DFT results

At the hybrid DFT (HSE06) level, MnCu3Al6 (P3m1) (remark: doubtful: it includes the strain energy of another functional's geometry) shows a formation energy of -0.12 eV atom⁻¹.
At the optB88-vdW level, Zr2AuAl2 (C2/m) (remark: doubtful: it includes the strain energy of another functional's geometry) shows a formation energy of -0.57 eV atom⁻¹.
According to PET-OMat-S (machine-learned potential), a sheet of CuNb2Se6 (C2/m, monoclinic) (1 layer) (remark: doubtful: it includes the strain energy of another functional's geometry) has a formation energy of -0.60 eV atom⁻¹.
According to MACE-MPA-0 (machine-learned potential), GeSiO4 (P21/c) has a formation energy of -2.27 eV atom⁻¹.
According to SevenNet-l3i5 (machine-learned potential), Ag2IrF6 (P-31m, trigonal) has a formation energy of -1.34 eV atom⁻¹.
According to DFT (LDA), Mn2Co3NiAu2N (Fmm2) (remark: doubtful: it includes the strain energy of another functional's geometry) has a formation energy of -0.03 eV atom⁻¹.
At the DFT-PBEsol level, Ba2Mg2SiGe (Pmc2_1, orthorhombic) shows a formation energy of -0.45 eV atom⁻¹.
According to DFT-PBEsol, Be2Zn4TeSe5 (Cm, monoclinic) has a formation energy of -0.60 eV atom⁻¹.
At the DFT-PBEsol level, LiLa2TaO6 (R-3, rhombohedral) shows a formation energy of -3.17 eV atom⁻¹.
According to DFT (LDA), Sc3Cu7Zn2 (R-3m, rhombohedral) (remark: doubtful: it includes the strain energy of another functional's geometry) has a formation energy of -0.23 eV atom⁻¹.
Measurements on AlAs (F-43m) find a formation enthalpy of -27.8 kcal/mol (298 K). According to rSCAN, wurtzite AlAs (remark: doubtful: it includes the strain energy of another functional's geometry) has a formation energy of -0.64 eV atom⁻¹.
According to TM, Os2O2Br3Cl (C2, monoclinic) (remark: doubtful: it includes the strain energy of another functional's geometry) has a formation energy of -0.59 eV atom⁻¹.
When KAs (P212121) is measured, the formation enthalpy is -102.9 kJ/mol (298 K). According to r2SCAN+D3(BJ), KAs (P2_12_12_1, orthorhombic) has a formation energy of -0.61 eV atom⁻¹.
At the vdW-DF3-opt2 level, Ba2PtCu (R3m) (remark: doubtful: it includes the strain energy of another functional's geometry) shows a formation energy of -0.44 eV atom⁻¹.
According to DFT (r2SCAN), Hf2ZrN2 (R3m, rhombohedral) has a formation energy of -1.53 eV atom⁻¹.
At the PET-OMat-S (machine-learned potential) level, MgZr5Zn4 (P4/mmm, tetragonal) shows a formation energy of -0.21 eV atom⁻¹.